Ge at the Rh Σ3 (112)[11̄0] symmetric tilt GB (fcc), solute on the Rh site 1.4 Å away from the interface plane, boundary area of 0.71 nm² per solute atom
functional: r²SCAN
remark: this method missed its lab check
energy change on moving the solute from a substitutional site in bulk Rh to the segregation site: -0.34 eV

Pt at the Rh(111)/α-quartz SiO₂(0001) coincidence interface with O-terminated SiO₂, on the highest-compression Rh site, 1 solute per 0.81 nm², 13:4 surface-cell ratio, 13.9° in-plane rotation, SiO₂ under -1.5% and -1.5% strain
functional: r²SCAN
remark: not checked against measurements; an idealized interface, with no sites tried inside the SiO2
energy change on moving the solute from a substitutional site in bulk Rh to the segregation site: 0.44 eV

Ta at the coincidence interface of Rh(111) with two sheets of graphene, one solute atom per 0.81 nm², matched at 13:16 surface cells, rotated by 13.9°, graphene strained by -1.6% and -1.6%
functional: r²SCAN+rVV10
remark: not checked against measurements; an idealized interface, with no sites tried inside the graphene
solute segregation energy to the lowest-energy site from a substitutional site in bulk Rh (negative if bound): -0.48 eV